## low quartz (SiO2), Ge-Ga pair (GeSi–GaSi), charge 0, spin 1/2, about C1 symmetry, nucleus: Si with 4 O at 1.59 to 1.62 Å, 3.52 Å from the atom with the most spin
HSE06 hybrid DFT results
remark: HSE06, which gave the structure, may spread the hole too far
local spin population from Voronoi analysis: 0.000 electrons

## m-HfO2, Y-Nb pair (YHf–NbHf), charge +1, spin 1/2, about C1 symmetry, nucleus: Y with 7 O at 2.16 to 2.37 Å, part of the defect, 2.37 Å from the atom with the most spin
HSE06 hybrid DFT results
local spin population from Voronoi analysis: -0.004 electrons
PAW-sphere s spin population of the atom: -0.001 electrons
p-orbital spin population in the atom's PAW sphere: -0.003 electrons
d contribution to the site's PAW-sphere spin magnetisation: -0.006 electrons

## monoclinic ZrO2 (space group P21/c), F on O's site next to Hf on Zr's site, charge 0, spin 1/2, on the O site with 3 Zr at a mean 2.09 Å, about C1 symmetry, nucleus: Zr with 7 O at 2.04 to 2.28 Å, 3.37 Å from the atom with the most spin
DD-PBE0 on HSE06 geometries results
local spin population from Voronoi analysis: 0.049 electrons

## ZB InP, vacancy-Se pair (VP–SeP), charge +1, spin 1/2, about C1 symmetry, nucleus: Se with 4 In at 2.67 to 3.10 Å, part of the defect, 6.17 Å from the atom with the most spin
DD-PBE0 on HSE06 geometries results
remark: this charge is never the stable one
local spin population from Voronoi analysis: 0.017 electrons